Calculated properties

At the DFT-r2SCAN level, a dilute O solute in TiMo3N4 (space group P63mc) shows a N-site substitutional solution enthalpy of O of -2.61 eV, an E_sol(O_N) at the solubility limit of 0.98 eV and a volume change per O atom substituting for N of 1.2 Å³.
According to DFT-r2SCAN, a dilute O impurity in HfTa3N6 (space group P21/m) has a N-site substitutional solution enthalpy of O of -3.53 eV, an E_sol(O_N) at the solubility limit of 0.91 eV and a volume change per O atom substituting for N of -0.2 Å³.
At the DFT-r2SCAN level, a dilute O solute in Al2Hf5N3 (space group R-3m) shows a N-site substitutional solution enthalpy of O of -4.54 eV, an E_sol(O_N) at the solubility limit of 0.95 eV and a volume change per O atom substituting for N of 0.1 Å³.
At the DFT-r2SCAN level, a dilute O solute in Y4HfN5 (space group C2/m) shows a N-site substitutional solution enthalpy of O of -6.47 eV, an E_sol(O_N) at the solubility limit of 0.12 eV and a volume change per O atom substituting for N of -1.7 Å³.
According to DFT-r2SCAN, a dilute O impurity in Tb5ZrN6 (space group C2/m) has a N-site substitutional solution enthalpy of O of -6.64 eV, an E_sol(O_N) at the solubility limit of 0.23 eV and a volume change per O atom substituting for N of -1.2 Å³.
According to DFT-r2SCAN, a dilute O impurity in Sc2TaN2 (space group P4/nmm) has a N-site substitutional solution enthalpy of O of -6.75 eV, an E_sol(O_N) at the solubility limit of 0.26 eV and a volume change per O atom substituting for N of -1.6 Å³.
According to DFT-r2SCAN, a dilute O impurity in Sc2InN (space group P63/mmc) has a N-site substitutional solution enthalpy of O of -5.62 eV, an E_sol(O_N) at the solubility limit of 0.75 eV and a volume change per O atom substituting for N of -1.5 Å³.
According to DFT-r2SCAN, a dilute O impurity in Sc6Hf2N7 (space group P4332) has a N-site substitutional solution enthalpy of O of -6.62 eV, an E_sol(O_N) at the solubility limit of 0.39 eV and a volume change per O atom substituting for N of -1.1 Å³.
According to DFT-r2SCAN, a dilute O impurity in CeSmN2 (space group R-3m) has a N-site substitutional solution enthalpy of O of -6.53 eV, an E_sol(O_N) at the solubility limit of 0.03 eV and a volume change per O atom substituting for N of -0.3 Å³.
According to DFT-r2SCAN, a dilute O impurity in Hf4SiN3 (space group P63/mmc) has a N-site substitutional solution enthalpy of O of -3.87 eV, an E_sol(O_N) at the solubility limit of 1.37 eV and a volume change per O atom substituting for N of 1.3 Å³.
According to DFT-r2SCAN, a dilute O impurity in NaCl-type ThN has a N-site substitutional solution enthalpy of O of -5.91 eV, an E_sol(O_N) at the solubility limit of 0.38 eV and a volume change per O atom substituting for N of -2.2 Å³.
According to DFT-r2SCAN, a dilute O solute in Sc7Ta2N7 (space group I4/mmm) has a N-site substitutional solution enthalpy of O of -7.07 eV, an E_sol(O_N) at the solubility limit of -0.06 eV and a volume change per O atom substituting for N of -1.8 Å³.